Calculated properties

When intermetallic NbRhCoAg in Pmmm, No. 47 (+1% biaxial strain in the (001) plane) is calculated with r2SCAN, the distance from Ag to its farthest first-shell neighbor is 2.852 angstrom and the ε<sub>⊥</sub> (normal to the (001) plane) is -1.024 %.
We ran PBE on silver oxide (Ag<sub>2</sub>O<sub>3</sub>) in Fdd2, No. 43 (+0.8% uniaxial strain along [001]) and found that its distance from Ag to its farthest first-shell neighbor is 2.073 angstrom and its mean transverse normal strain is -0.213 %.
We ran PBEsol on intermetallic Au<sub>7</sub>Ag in Pmmm, No. 47 (+1.5% uniaxial strain along [001]) and found that its distance from Ag to its farthest first-shell neighbor is 2.881 angstrom.
When Lu4Ag2LiCuS8 in Cm (-0.75% biaxial strain in the (001) plane) is calculated with PBEsol, the distance from Ag to its farthest first-shell neighbor is 2.543 angstrom and the ε<sub>⊥</sub> (normal to the (001) plane) is 0.601 %.
We ran PBEsol on CrAgSeTe in R3m, No. 160 (at 2 GPa) (remark: doubtful) and found that its distance from Ag to its farthest first-shell neighbor is 2.796 angstrom.
We ran PBEsol on silver phosphide (AgP<sub>2</sub>) in P2<sub>1</sub>/c, No. 14 (-2% biaxial strain in the (001) plane) and found that its distance from Ag to its farthest first-shell neighbor is 2.763 angstrom and its ε<sub>⊥</sub> (normal to the (001) plane) is 2.402 %.
When Ag<sub>6</sub>STeI<sub>2</sub> in C2, No. 5 (-0.75% uniaxial strain along [001]) is calculated with PBE, the distance from Ag to its farthest first-shell neighbor is 3.056 angstrom and the mean transverse normal strain is 0.359 %.
When intermetallic Ag<sub>3</sub>Cu<sub>3</sub>Sn<sub>2</sub> in Pmm2, No. 25 is calculated with PBEsol, the distance from Ag to its farthest first-shell neighbor is 3.020 angstrom.
When AgCuS2 in P21/c (+1.2% biaxial strain in the (001) plane) is calculated with PBE, the distance from Ag to its farthest first-shell neighbor is 2.548 angstrom and the ε<sub>⊥</sub> (normal to the (001) plane) is -1.310 %.
We ran PBE on intermetallic Ag<sub>2</sub>CuSn in Pmm2, No. 25 (at 20 GPa) and found that its distance from Ag to its farthest first-shell neighbor is 2.876 angstrom and its (V − V<sub>0</sub>)/V<sub>0</sub> is -14.19 %.
We ran r2SCAN on Ag3CuAl8 in C222 (+0.8% biaxial strain in the (001) plane) and found that its distance from Ag to its farthest first-shell neighbor is 2.809 angstrom and its ε<sub>⊥</sub> (normal to the (001) plane) is -0.807 %.
When intermetallic AgAu<sub>2</sub> in Cmcm, No. 63 (-1% biaxial strain in the (001) plane) is calculated with PBE, the distance from Ag to its farthest first-shell neighbor is 2.951 angstrom and the ε<sub>⊥</sub> (normal to the (001) plane) is 1.426 %.
We ran PBEsol on intermetallic Co<sub>3</sub>Ag in Pmmm, No. 47 and found that its distance from Ag to its farthest first-shell neighbor is 2.683 angstrom.
We ran PBE on intermetallic Co<sub>2</sub>AgAl<sub>3</sub> in Cm, No. 8 (at 3 GPa) and found that its distance from Ag to its farthest first-shell neighbor is 3.045 angstrom and its (V − V<sub>0</sub>)/V<sub>0</sub> is -2.174 %.
When intermetallic MoAg in Cmmm, No. 65 (-1.5% uniaxial strain along [100]) is calculated with PBEsol, the distance from Ag to its farthest first-shell neighbor is 3.302 angstrom.
We ran PBE on intermetallic Ag<sub>5</sub>CuIn<sub>2</sub> in Pmm2, No. 25 and found that its distance from Ag to its farthest first-shell neighbor is 3.039 angstrom.
When intermetallic Ag<sub>7</sub>Cd in Cmmm, No. 65 (-1% biaxial strain in the (010) plane) is calculated with PBEsol, the distance from Ag to its farthest first-shell neighbor is 2.899 angstrom and the ε<sub>⊥</sub> (normal to the (010) plane) is 1.310 %.
We ran PBEsol on intermetallic W<sub>3</sub>Ag<sub>2</sub> in Fmmm, No. 69 (-1.2% biaxial strain in the (100) plane) and found that its distance from Ag to its farthest first-shell neighbor is 3.206 angstrom and its ε<sub>⊥</sub> (normal to the (100) plane) is 1.375 %.
We ran r2SCAN on intermetallic AgAu<sub>2</sub>Sn in Pmm2, No. 25 (+1.2% uniaxial strain along [010]) and found that its distance from Ag to its farthest first-shell neighbor is 3.031 angstrom and its mean transverse normal strain is -0.469 %.
When potassium scandium silver oxide (KSc<sub>2</sub>AgO<sub>4</sub>) in C2/m, No. 12 (-1.5% uniaxial strain along [100]) is calculated with PBEsol, the distance from Ag to its farthest first-shell neighbor is 2.308 angstrom and the mean transverse normal strain is 0.391 %.
When intermetallic WTaAg<sub>2</sub> in Imm2, No. 44 (at 6 GPa) is calculated with PBEsol, the distance from Ag to its farthest first-shell neighbor is 3.316 angstrom and the (V − V<sub>0</sub>)/V<sub>0</sub> is -3.309 %.
When intermetallic AuAg<sub>3</sub> in Cmmm, No. 65 (-1.5% uniaxial strain along [001]) is calculated with PBE, the distance from Ag to its farthest first-shell neighbor is 2.942 angstrom and the mean transverse normal strain is 0.501 %.
When Ag6InSn in Pmm2 is calculated with r2SCAN, the distance from Ag to its farthest first-shell neighbor is 3.091 angstrom.
We ran r2SCAN on Ag6ZnSn in Pmm2 (at 10 GPa) and found that its distance from Ag to its farthest first-shell neighbor is 2.956 angstrom and its (V − V<sub>0</sub>)/V<sub>0</sub> is -7.951 %.
When intermetallic AuAg<sub>12</sub>In<sub>3</sub> in Pmmm, No. 47 is calculated with r2SCAN, the distance from Ag to its farthest first-shell neighbor is 2.995 angstrom.
We ran r2SCAN on Ag3Au2InSn2 in Pm (-0.8% uniaxial strain along [001]) and found that its distance from Ag to its farthest first-shell neighbor is 3.281 angstrom and its mean transverse normal strain is 0.318 %.
We ran PBEsol on monoclinic Ag<sub>2</sub>Te (-4.5% biaxial strain in the (010) plane) and found that its distance from Ag to its farthest first-shell neighbor is 3.172 angstrom and its ε<sub>⊥</sub> (normal to the (010) plane) is 5.957 %.
We ran PBE on lithium silver iridium oxide (LiAg<sub>3</sub>Ir<sub>2</sub>O<sub>6</sub>) in C2/m, No. 12 (-2% uniaxial strain along [010]) and found that its distance from Ag to its farthest first-shell neighbor is 2.134 angstrom and its mean transverse normal strain is 0.566 %.
We ran PBEsol on intermetallic MgAgCu in Imma, No. 74 (-1% uniaxial strain along [010]) and found that its distance from Ag to its farthest first-shell neighbor is 3.077 angstrom and its mean transverse normal strain is 0.371 %.
When intermetallic Co<sub>5</sub>AgCu<sub>2</sub> in Pm, No. 6 (+0.8% biaxial strain in the (100) plane) is calculated with PBE, the distance from Ag to its farthest first-shell neighbor is 2.645 angstrom and the ε<sub>⊥</sub> (normal to the (100) plane) is -0.733 %.
We ran PBEsol on intermetallic AgCu<sub>2</sub>Al in Imm2, No. 44 and found that its distance from Ag to its farthest first-shell neighbor is 2.821 angstrom.
We ran PBEsol on silver aluminum oxide (AgAlO<sub>2</sub>) in Pna2<sub>1</sub>, No. 33 (+2.4% biaxial strain in the (010) plane) and found that its distance from Ag to its farthest first-shell neighbor is 2.515 angstrom and its ε<sub>⊥</sub> (normal to the (010) plane) is -2.672 %.